Simulation summary

Q: What does LAK give for a sheet of Cd2 Cl3 I5 Mg2 (isotropic in-plane strain of +4%)?
A: The ionization potential (IP) is 6.64 eV.

Q: What does PBE give for a sheet of S2 Sn1 Zn1 (at the lattice parameters of SnZnSe2) (remark: doubtful)?
A: The ionization potential (IP) is 5.92 eV.

Q: What does PBE give for a sheet of zirconium diselenide?
A: The ionization potential (IP) is 5.62 eV.

Task: estimate the HSE06+D3(BJ) result for a sheet of Bi1 F2 N2 Sb1.
Answer: ionization potential (IP) 7.12 eV

Q: What does HSEsol give for a sheet of hafnia?
A: The ionization potential (IP) is 9.10 eV.

Task: estimate the HSE06@PBE result for a sheet of Hf1 S6 Zr2 (+3% in-plane uniaxial strain perpendicular to the shortest lattice vector, other dimensions fixed).
Answer: ionization potential (IP) 6.94 eV

Q: What does PBEsol give for a sheet of boron nitride (isotropic in-plane strain of +1.6%)?
A: The ionization potential (IP) is 5.96 eV.

Q: What does r2SCAN+rVV10 give for a sheet of Ge1 Sn3 Te4 (remark: doubtful)?
A: The ionization potential (IP) is 4.29 eV.